DFT results

r²SCAN+rVV10 predicts that the reaction O-H* + Hf(NMe2)4 → O-Hf(NMe2)3* + HNMe2 (Hf(NMe2)4 = tetrakis(dimethylamido)hafnium) at a full inhibitor layer of acetylacetone (enol) (bound by Hacac + OH* → C5H7O2* + H2O; 2.0 per nm²) on amorphous TiO2 with 4.1 OH per nm² (1.46 nm² cell) (remark: one patch of a glass that a learned potential made) has a reacting H-N distance at the transition state of 1.48 Å, a reacting Hf-O distance at the transition state of 2.22 Å, a reacting O-H distance at the transition state of 1.07 Å and a reacting Hf-N distance at the transition state of 2.35 Å. r²SCAN+rVV10 predicts that the reaction O-H* + HfCp(NMe2)3 → O-Hf(C5H5)(NMe2)2* + HNMe2 (HfCp(NMe2)3 = (cyclopentadienyl)tris(dimethylamido)hafnium) at a full inhibitor layer of bis(dimethylamino)dimethylsilane (bound by SiMe2(NMe2)2 + H* → SiC4H12N* + C2H7N; 1.7 per nm²) on amorphous HfO2 with 6.7 OH per 100 Å² of surface (1.19 nm² cell) (remark: one patch of a glass that a learned potential made) has a reacting H-N distance at the transition state of 1.45 Å, a reacting Hf-O distance at the transition state of 2.56 Å, a reacting O-H distance at the transition state (shortest of 3) of 0.97 Å, a reacting O-H distance at the transition state (longest of 3) of 2.07 Å and a reacting Hf-N distance at the transition state of 2.28 Å. r²SCAN+rVV10 predicts that the reaction O-H* + HfCp(NMe2)3 → O-Hf(C5H5)(NMe2)2* + HNMe2 (HfCp(NMe2)3 = (cyclopentadienyl)tris(dimethylamido)hafnium) at a full inhibitor layer of 1,3-dimethylimidazol-2-ylidene (bound by IMe + H* → C5H9N2*; 0.7 per nm²) on amorphous SiO2 with 4.1 OH per 100 Å² of surface (1.45 nm² cell) (remark: an unconfirmed saddle; one patch of a glass that a learned potential made; the slab has a lower form) has a reacting H-N distance at the transition state of 1.40 Å, a reacting Hf-O distance at the transition state of 3.25 Å, a reacting O-H distance at the transition state of 1.10 Å and a reacting Hf-N distance at the transition state of 2.16 Å. r²SCAN+rVV10 predicts that the reaction [C4H9O3P]H* + Hf(NMe2)4 → [C4H9O3P]Hf(NMe2)3* + HNMe2 (Hf(NMe2)4 = tetrakis(dimethylamido)hafnium) at a full inhibitor layer of butylphosphonic acid (bound by BuPO3H2 → PC4H10O3* + ½ H2; 5.6 per nm²), less one molecule per cell, on clean TiN(100) (1.78 nm² cell) (remark: an unconfirmed saddle) has a reacting H-N distance at the transition state of 1.02 Å, a reacting Hf-O distance at the transition state of 2.84 Å, a reacting O-H distance at the transition state of 2.08 Å and a reacting Hf-N distance at the transition state of 2.36 Å. r²SCAN+rVV10 gives the reaction O-H* + Mo(NMe2)4 → O-Mo(NMe2)3* + HNMe2 (Mo(NMe2)4 = tetrakis(dimethylamido)molybdenum) at a full inhibitor layer of (dimethylamino)trimethylsilane (bound by SiMe3(NMe2) + H* → SiC3H9* + C2H7N; 2.7 per nm²) on amorphous Al2O3 with 7.2 OH per 100 Å² of surface (1.11 nm² cell) (remark: one patch of a glass that a learned potential made; the slab has a lower form) a reacting H-N distance at the transition state of 1.52 Å, a reacting Mo-O distance at the transition state of 2.35 Å, a reacting O-H distance at the transition state of 1.06 Å and a reacting Mo-N distance at the transition state of 2.21 Å.